Simulation summary

crystal; space group; system; theory; remark; result
C interstitial near the SiO2/4H-SiC(11-20) interface; -; 0.7 Å into the amorphous SiO2 from interface 2, bonded to 1 C + 1 O at charge +2, bonded to 1 O + 2 Si at charge -2; TASK; "one site in one model; one charge is only metastable; includes a wider rearrangement of the stack; the same calculation in HSE06 missed its lab check"; thermodynamic transition level ε(0/-1) relative to the 4H-SiC valence band maximum 3.18 eV
amorphous Ga2O3; -; "O atom (bonded to 3 Ga; 3.10 Å from the defect) at an O vacancy with one H 3.0 Å away (charge -1; as H on metal; the missing O was bonded to 3 Ga; the metals nearest to the vacant site are Ga at 1.0 Å, Ga at 1.8 Å, Ga at 2.5 Å, Ga at 3.0 Å and Ga at 3.2 Å)"; LAK on r2SCAN geometries; "such values missed their lab check; a learned potential made the glass; metals trap two of the electrons; includes a lasting rearrangement of the glass"; ¹⁷O QCC (C_Q) 3.25 MHz
the gas-phase insertion ReCl5 + SiCl2 → Re(SiCl3)Cl4; -; -; ωB97X-D3(BJ); an atom bridges the metal and another atom in the product; "S(products) − S(reactants) at 298 K and 1 bar -168.8 J/(mol K); ZPE contribution to the enthalpy of reaction 6.2 kJ mol⁻¹"
hydrogenated a-C containing 36 atom % H (C96H54 supercell); -; reaction C=C + NH3 → C(NH2)-CH of one molecule with one C=C bond, mean over 3 typical bonds; PBE0-D3(BJ) on r2SCAN+rVV10 geometries; "barely checked against measurements; the glass is a bond-switching model; probably about 0.2 eV too low, to judge by coupled cluster on molecules"; "TS energy (relative to the isolated molecule and bare glass) 3.28 eV; transition-state energy above the molecule's lowest state beside the bond 3.35 eV"
a-HfO2 on a-InGa3Zn2O8; -; "O atom (bonded to 1 H at 0.98 Å and 2 Hf at 2.11 to 2.18 Å; bonded to the added H; 5.2 Å into the amorphous HfO2 from the interface) at interstitial H (charge +1; 5.7 Å into the amorphous HfO2 from the interface) in a stack"; HSE06; "one small model of the interface; includes a wider rearrangement of the stack"; ground-state IAO charge of O -0.76 e
Sn-doped ferromagnetic Ni(100) (one Ni site substituted, 5.2 Å below the surface); -; -; r2SCAN+rVV10 on rescaled rev-vdW-DF2 geometries; the same calculation in rev-vdW-DF2 missed its lab check on pure metals; ΔE_sub for Sn replacing Ni, bulk α-Sn and ferromagnetic solid Ni references 0.09 eV
nickel silicide (NiSi); Pnma; As_Si–N_Ni pair with N off-center, MnP type structure, 96-site supercell; r2SCAN; "not checked against measurements; may include binding to the vacancy beside N; the interaction reaches far, so further shells and periodic images may matter"; binding energy (most stable structure identified, positive for attraction and negative for repulsion) 0.264 eV
α-quartz SiO2(10-10) with 7.6 vicinal silanols per nm², after replacing 2.3 OH per nm² by F; -; reaction OH(surface) + 1/2 F2(g) → F(surface) + 1/2 O2(g) + 1/2 H2(g), 1.31 nm² cell; rev-vdW-DF2//r2SCAN+rVV10; not checked against measurements; integral reaction energy at this coverage, averaged from zero coverage -0.45 eV
a Ga vacancy near the interface of Al2SiO5 on GaN(0001); -; 4.1 Å into the GaN from interface 2, the N face, (000-1), of GaN against Al2SiO5, at a site bonded to 4 N, Fermi level at the VBM of GaN, against α-Ga; HSE06; "one site in one model; the defect moves or rebonds away from this site; not converged with the cell's size; a hybrid's energy for a metal is a doubtful reference; not checked against measurements"; "E^f (q = +3) 4.44 eV; E^f (q = +2) 5.48 eV"
single chlorine atom on a suspended single-layer 1H-WS2 membrane with one sulfur atom missing from its upper side; -; at the transition state for passing through; rev-vdW-DF2 on r2SCAN+rVV10 geometries; bonds of the sheet break open; total magnetic moment μ_tot (spin contribution) 1 μ_B
Ru(acac) adsorbed on Al-terminated RuAl(100) precovered with 13.6 O per nm²; -; 1.61 nm² cell, acac: acetylacetonate; rev-vdW-DF2; "the surface itself rearranges; the layer rearranges into a lower form than its reference; an adsorbed atom has sunk below the surface; the layer has a lower arrangement that the search missed; the search may have missed a lower arrangement of the layer; may include a further rebuilding of the surface"; "d_min(Ru_ads-Ru_surf) 2.34 Å; closest Ru(ads)–Al(surf) contact 2.64 Å; closest O(ads)–Al(surf) contact 1.87 Å; longest C-C bond length in the adsorbate 1.49 Å; intra-adsorbate Ru–O bond length 2.38 Å; longest C-O bond length in the adsorbate 1.32 Å"
monoclinic ZrO2; P21/c; Si on Zr's site next to Ti on Zr's site, charge 0; r2SCAN; -; "atoms-in-molecules (AIM) charge of one oxygen atom 1.1 Å from the defect's center -1.43 e; atoms-in-molecules (AIM) charge of one oxygen atom 1.4 Å from the defect's center -1.46 e; atoms-in-molecules (AIM) charge of one oxygen atom 2.3 Å from the defect's center -1.22 e; atoms-in-molecules (AIM) charge of one oxygen atom 2.4 Å from the defect's center -1.33 e; atoms-in-molecules (AIM) charge of one oxygen atom 2.6 Å from the defect's center -1.50 e; atoms-in-molecules (AIM) charge of one oxygen atom 2.7 Å from the defect's center -1.31 e"